Computed values

According to DFT (PBEsol), orthorhombic AsIn2P [Pmn2_1, #31] has a Hill-averaged shear modulus G_H of 28.57 GPa, a Young's modulus (Voigt–Reuss–Hill average) of 73.99 GPa, a Hill-averaged Poisson ratio of 0.295, an empirically estimated Vickers hardness of 4.314 GPa, a longitudinal sound velocity v_l (polycrystalline) of 4.344 km s⁻¹ and a transverse wave speed c_T in a polycrystalline solid of 2.343 km s⁻¹.

According to DFT (PBEsol), trigonal CdPbSTe [P3m1, #156] has a formation energy from the elements of -0.31 eV atom⁻¹.

According to PET-OMat-S (machine-learned potential), L21 FeRh2Sn has a formation energy from the elements of -0.24 eV atom⁻¹.

At the r2SCAN meta-GGA level, Ni4HfZrSi4 [Cmmm] (remark: doubtful: it includes the strain energy of another functional's geometry) shows a formation energy from the elements of -0.82 eV atom⁻¹.

According to MACE-MPA-0 (machine-learned potential), orthorhombic AgCu3Ni2Sn2 [Amm2, #38] (at a pressure of 12 GPa) has an atomic volume of 13.5 Å3/atom.

According to DFT (PBEsol), tetragonal C3HfTa2 [I4/mmm, #139] (+1.6% strain applied along the [100] axis) has an average DOS within approximately ±0.2 eV of the Fermi level of 0.289 states/eV per atom, a strain energy of 4.130 meV per atom and a uniaxial stress σ (positive in tension) of 7.277 GPa.

According to PET-OMat-S (machine-learned potential), InAlPSb [Pmm2] (-1.2% uniaxial strain along [001]) (remark: without LO-TO splitting) has a highest-frequency Γ mode without LO–TO splitting of 352 cm^-1.

According to PET-OMat-S (machine-learned potential), hexagonal B6Mg2Mo [P6/mmm, #191] has a formation energy from the elements of -0.22 eV atom⁻¹.

At the PBE+U level, MnSnAs2O8 [C2/c] shows a formation energy from the elements of -1.68 eV atom⁻¹.

At the DFT (PBE) level, rhombohedral Ge4S3Se [R-3m, #166] (at a pressure of 1.5 GPa) shows an atomic volume of 20.2 Å3/atom.

At the r2SCAN meta-GGA level, rhombohedral AlIr [R-3m, #166] shows an average DOS within approximately ±0.4 eV of the Fermi level of 0.466 states/eV per atom.

According to rVV10, GeBi3SbTe7 [P3m1] (-1.5% biaxial strain in the (0001) plane) has a directionally averaged hole effective mass (harmonic mean) of 0.091 mₑ, a strain energy of 3.141 meV per atom and a half-trace of the in-plane stress tensor (compression negative) of -1.003 GPa.

At the PBE+D3(BJ) level, monoclinic BiTe4V [P2/m, #10] shows a formation energy from the elements of -0.14 eV atom⁻¹.

At the PET-OMat-S (machine-learned potential) level, orthorhombic Pd2Pt3RuSi3 [Amm2, #38] shows an atomic volume of 14.7 Å3/atom.

At the GW (G₀W₀@PBE) level, tetragonal SrC2 [I4/mmm] (+3% uniaxial strain along [001]) shows a calculated electronic band gap of 3.55 eV.

At the DFT (PBE) level, BaPtSb [P-6m2] (remark: doubtful) shows a Fermi-surface average of v_F of 4.247 10⁵ m/s.